DFT results

monoclinic Al4P3As (space group Pm, No. 6) (under biaxial strain of -0.75% in the (100) plane) was studied in GFN1-xTB (tight binding), where its strain energy equals 0.982 meV/atom and its average in-plane stress (tensile positive) equals -1.002 GPa.